First-principles data

Calculations on TaNb3Co4 (I4mm) with SevenNet-l3i5 (machine-learned potential) (remark: doubtful: it relaxed to a cell whose proportions differ from the given one's by over 8%) yield a formation enthalpy of -0.10 eV atom⁻¹. With r²SCAN, we obtain for B2 MnRh a formation enthalpy of -0.44 eV atom⁻¹. Measurements on RuO2 (P42/mnm) find a formation enthalpy of -72.8 kcal/mol (298 K). With WC, we obtain for RuO2 (P42/mnm) a formation enthalpy of -1.20 eV atom⁻¹. With PBEsol, we obtain for ZnSnTe₂ (R-3m) (1 + 1 superlattice) a formation enthalpy of -0.22 eV atom⁻¹.